Computed values

[r²SCAN] SrCa2Cu9 (space group R-3m, rhombohedral): average volume per atom = 16 A^3/atom
[r²SCAN] NbTiSn2Se8 (space group C2/m): N(E) within ~0.4 eV of EF = 0.379 states/eV per atom